L12 Ni<sub>3</sub>Sn, Re substitutional on Sn, 1 in 8
functional: AM05
DOS within ~0.4 eV of E<sub>F</sub>: 0.681 states/eV per atom

rhombohedral Hf<sub>2</sub>Zr<sub>2</sub>Ti<sub>3</sub>N<sub>7</sub> (R3m, no. 160)
functional: OFR2
DOS within ~0.4 eV of E<sub>F</sub>: 0.370 states/eV per atom

trigonal GaAlAsSb (P3m1, no. 156), Se substitutional on Sb (next to 4 Ga), 1 in 9
functional: r²SCAN
computed electronic gap between occupied and empty levels: 0.000 eV

monoclinic SrAl<sub>4</sub>O<sub>7</sub> (C2/c, no. 15), vanadium substitutional on Sr, 1 in 4
functional: GGA-PBEsol
total magnetization of the cell: 3 Bohr magnetons
largest atomic spin magnetic moment: 2.403 Bohr magnetons

tetragonal Li<sub>2</sub>SrGeS<sub>4</sub>(100) surface (I-42m, no. 121), 6.5 Å film
functional: GGA-PBEsol
E<sub>surf</sub>: 0.45 J m-2

Fe2CoNi4 (R3m)
functional: MEAM (force field)
remark: without LO-TO splitting
highest Γ-point phonon frequency: 298 cm^-1

PtCoO2 (R-3m), Na substituting for Co, 1 in 7
functional: BEEF-vdW
remark: doubtful: it includes the strain energy of another functional's geometry
substitution energy E<sub>sub</sub>: 0.47 eV

PuSb2 (Cmce)
functional: optPBE-vdW
DOS within ~0.4 eV of E<sub>F</sub>: 2.274 states/eV per atom
electron spin polarization in an energy window around E<sub>F</sub>: 81.18 %
largest atomic spin magnetic moment: 5.034 Bohr magnetons

Ba2Au4AlGe3 (P-4m2)
functional: r2SCAN+SOC
DOS within ~0.4 eV of E<sub>F</sub>: 0.419 states/eV per atom

GaAlP2 (Cm)
functional: DFT-LDA
remark: doubtful
m<sub>e</sub>*: 0.34 mₑ

Ir2Pt2Ni (C2/m)
functional: r²SCAN
DOS within ~0.4 eV of E<sub>F</sub>: 1.102 states/eV per atom
electron spin polarization in an energy window around E<sub>F</sub>: -5.45 %
largest atomic spin magnetic moment: 0.834 Bohr magnetons

tetragonal TiIrPt<sub>2</sub> (P4/mmm, no. 123), Ni substitutional on Pt, 1 in 16
functional: r²SCAN
cell parameter a: 3.846 Å
unit-cell parameter c: 3.950 Å
⟨d⟩ from the doped site to its 12 NNs: 2.705 Å
relative variation of the volume per atom: -0.865 %

NbWMo3 (I4mm), (110) surface, 8.9 Å film
functional: HSE
remark: doubtful: it includes the strain energy of another functional's geometry
E<sub>surf</sub>: 3.25 J m-2

tetragonal WRh<sub>8</sub> (I4/mmm, no. 139)
functional: MACE-MPA-0 (machine-learned potential)
cell volume per atom: 14.4 Å^3/atom

tetragonal Hf<sub>2</sub>CN(110) surface (P4/nmm, no. 129), 4.6 Å film
functional: MACE-MPA-0 (machine-learned potential)
E<sub>surf</sub>: 1.74 J m-2

hexagonal BaGaAl(11-20) surface (P-6m2, no. 187), 4.4 Å film
functional: GGA-PBEsol
E<sub>surf</sub>: 0.80 J m-2